Simulation summary

When an O atom (bonded to 3 In and 1 Ga at 1.82 to 2.35 Å) in a-InGaZnO (In:Ga:Zn = 4:2:3) (defect-free, quenched sample 1) is calculated with LAK on r2SCAN geometries (remark: such values missed their lab check; a learned potential made the glass), the ¹⁷O C_Q is -2.57 MHz.

When an O atom (bonded to 2 In and 1 Ga; 2.85 Å from the defect) at an O vacancy holding one H (charge +1; as H on metal; the missing O was bonded to 2 In and 1 Ga; nearest metals Ga at 1.8 Å, In at 2.3 Å, In at 2.4 Å, Ga at 3.3 Å and In at 3.4 Å) in amorphous InGaZnO4 of low density (5.24 g/cm³) is calculated with HSE06 on r2SCAN geometries (remark: such values missed their lab check; a learned potential made the glass), the ¹⁷O C_Q is 5.26 MHz.

When an O atom (bonded to 1 In, 1 Ga and 1 Zn; 3.63 Å from the defect) at an O vacancy (charge +2; the missing O was bonded to 1 In and 2 Zn; nearest metals In at 2.1 Å, Zn at 2.3 Å, Zn at 3.0 Å, Ga at 3.3 Å and Zn at 3.4 Å) in a-InGaZnO (In:Ga:Zn = 1:3:6) is calculated with HSE06 on r2SCAN geometries (remark: such values missed their lab check; a learned potential made the glass; the sign means little, as η is near 1), the ¹⁷O C_Q is -4.53 MHz.

When an O atom (bonded to 2 In and 1 Ga; 3.79 Å from the defect) at an O vacancy holding one H (charge -1; as H on metal; the missing O was bonded to 1 Ga and 2 Zn; nearest metals Zn at 1.6 Å, Ga at 1.6 Å, Zn at 2.2 Å, Zn at 2.6 Å and In at 3.3 Å) in a-InGaZnO (In:Ga:Zn = 2:1:1) is calculated with HSE06 on r2SCAN geometries (remark: such values missed their lab check; a learned potential made the glass; the structure isn't a minimum in HSE06; it may ionize in a larger cell; metals trap two of the electrons, and in HSE06 such forms are almost never as stable as charge +1), the ¹⁷O C_Q is 5.24 MHz.

When an O atom (of a hydroxyl; neighbours In at 2.27 Å (which has 6 O), In at 2.32 Å (6 O), In at 2.44 Å (5 O); H at 1.004 Å; 1.0 Å from the defect) at interstitial H (charge -1; as a hydroxyl; nearest metals Ga at 2.5 Å, In at 2.5 Å, In at 2.6 Å, In at 2.7 Å and Zn at 2.8 Å) in amorphous In-Ga-Zn oxide (In:Ga:Zn = 1:1:4) is calculated with r2SCAN (remark: such values missed their lab check; a learned potential made the glass; it may ionize in a larger cell; metals trap two of the electrons, and in HSE06 such forms are almost never as stable as charge +1; includes a lasting rearrangement of the glass), the ¹⁷O C_Q is -3.46 MHz and the asymmetry ηQ of the quadrupole coupling tensor is 0.52.

We ran LAK on r2SCAN geometries on an O atom (bonded to 2 In and 2 Zn; 2.77 Å from the defect) at an O vacancy holding one H (charge -1; as H on metal; the missing O was bonded to 2 In and 1 Zn; nearest metals In at 1.6 Å, In at 1.8 Å, Zn at 2.3 Å, In at 3.2 Å and In at 3.3 Å) in a-In-Zn-O (cation ratio In:Zn = 1:1) (remark: such values missed their lab check; a learned potential made the glass; the structure isn't a minimum in HSE06; it may ionize in a larger cell; metals trap two of the electrons, and in HSE06 such forms are almost never as stable as charge +1) and found that its ¹⁷O C_Q is 2.61 MHz.

We ran r2SCAN on an O atom (bonded to 2 Ga and 1 Zn; 2.71 Å from the defect) at an O vacancy holding one H (charge +1; as H on metal; the missing O was bonded to 2 Ga and 2 Zn; nearest metals Zn at 1.6 Å, Zn at 1.9 Å, Ga at 3.1 Å, Zn at 3.1 Å and Ga at 3.2 Å) in a-Ga-Zn-O (cation ratio Ga:Zn = 1:1) (remark: such values missed their lab check; a learned potential made the glass; includes a lasting rearrangement of the glass) and found that its ¹⁷O C_Q is 5.52 MHz and its asymmetry ηQ of the quadrupole coupling tensor is 0.32.

When an O atom (bonded to 3 In at 2.09 to 2.23 Å) in glassy In2O3 (defect-free, quenched sample 1) is calculated with LAK on r2SCAN geometries (remark: such values missed their lab check; a learned potential made the glass), the ¹⁷O C_Q is 2.11 MHz.

When an O atom (bonded to 3 In at 2.00 to 2.13 Å) in a-In-Ga-O (cation ratio In:Ga = 1:1) (defect-free, quenched sample 4) is calculated with r2SCAN with semicore states (remark: such values missed their lab check; a learned potential made the glass), the ¹⁷O C_Q is 4.15 MHz.